HfMgPt4Zn2 (P4/mmm), keeping the MgHfRh4Zn2 lattice by HISS -> theoretical band gap 0.00 eV